HfGeO4 (space group I41md, no. 109) by r²SCAN (remark: doubtful: it includes the strain energy of another functional's geometry) => energy relative to the composition-weighted average of GeO2 and HfO2 in their P42/mnm forms 90.50 meV per atom